Q: What does r²SCAN give for Pb8Cr7OsO32 (space group P1)?
A: The largest atomic magnetic moment is 0.65 μ_B, the saturation magnetic polarisation J$_s$ is 0.00 T and the energy advantage of parallel spin alignment over the best alternative arrangement is -1 meV per magnetic atom.